Calculations on an AbA CaC AbA CaC AbA BcB-stacked 6-layer MoS2 (atomic planes listed from the bottom, A/B/C for anions and a/b/c for cations) with rev-vdW-DF2 with spin-orbit coupling (remark: not checked against measurements) yield an average electrostatic potential at the atoms of layer 2 relative to those of layer 1 (layers numbered from the bottom) of 70.4 mV, an average electrostatic potential at the atoms of layer 3 relative to those of layer 2 (layers numbered from the bottom) of -60.3 mV, an average electrostatic potential at the atoms of layer 4 relative to those of layer 3 (layers numbered from the bottom) of 60.5 mV, an average electrostatic potential at the atoms of layer 5 relative to those of layer 4 (layers numbered from the bottom) of -62.3 mV and an average electrostatic potential at the atoms of layer 6 relative to those of layer 5 (layers numbered from the bottom) of -71.5 mV. With HSE06 on r2SCAN+rVV10 geometries, we obtain for a 5-layer stack of H-MoTe2 in AbA CaC BcB CaC AbA stacking (sites lettered from the bottom, anions in capitals) (remark: not checked against measurements) an average electrostatic potential at the atoms of layer 2 relative to those of layer 1 (layers numbered from the bottom) of 59.3 mV, an average electrostatic potential at the atoms of layer 3 relative to those of layer 2 (layers numbered from the bottom) of 51.6 mV, an average electrostatic potential at the atoms of layer 4 relative to those of layer 3 (layers numbered from the bottom) of -51.6 mV and an average electrostatic potential at the atoms of layer 5 relative to those of layer 4 (layers numbered from the bottom) of -59.3 mV. With rev-vdW-DF2 with spin-orbit coupling, we obtain for a 4-layer stack of GaSe in AbbA CaaC AbbA BccB stacking (sites lettered from the bottom, anions in capitals) (remark: not checked against measurements) an average electrostatic potential at the atoms of layer 2 relative to those of layer 1 (layers numbered from the bottom) of 38.2 mV, an average electrostatic potential at the atoms of layer 3 relative to those of layer 2 (layers numbered from the bottom) of -25.2 mV and an average electrostatic potential at the atoms of layer 4 relative to those of layer 3 (layers numbered from the bottom) of -37.0 mV.